{"formula": "MgZrCu2", "sg": "Fm-3m", "xc": "r²SCAN", "volume-normalized absorption cross section of a small nanosphere in water (400–700 nm) [μm²/μm³]": 21, "volume-normalized absorption cross section of a small nanosphere in water (700–1350 nm) [μm²/μm³]": 7.1}
{"formula": "Ra2NpN3", "sg": "No. 67", "xc": "r²SCAN", "maximum local spin magnetic moment μ_spin within a sphere [μ_B]": 1.33}
{"formula": "Zn2V3O8", "sg": "No. 166", "xc": "HSE06", "calculated energy band gap [eV]": 2.65}
{"formula": "Y6Ag3Al", "sg": "No. 11", "xc": "r²SCAN", "average Bader charge of Y [e]": 1.34, "average Bader charge of Ag [e]": -1.95, "average Bader charge of Al [e]": -2.22}